Computed values

crystal; system; method; remark; isotropic HFCC of ²⁹Si [MHz]; silicon-29 dipolar hyperfine coupling constant (A∥ − A_iso)/2 [MHz]
silicon (Si); substitutional Ag paired with a H interstitial defect, charge 0, spin 1, about C3v symmetry, nucleus: Si with 4 Si at 2.34 to 2.36 Å, 5.81 Å from the atom with the most spin, mean of 3 alike; HSE; "not fully relaxed; the isotropic part lacks core polarization"; -3.71; -0.69
4H-silicon carbide; B substitutional on Si paired with a Mg substitutional on Si, 4H polytype, charge -1, spin 1, on the quasi-cubic site of Si and the quasi-cubic site of Si, about C1 symmetry, nucleus: Si with 4 C at 1.87 to 1.91 Å, 1.89 Å from the atom with the most spin; DD-PBE0 on HSE06 geometries; "the ground state is unsure; the isotropic part lacks core polarization"; 13.7; -0.48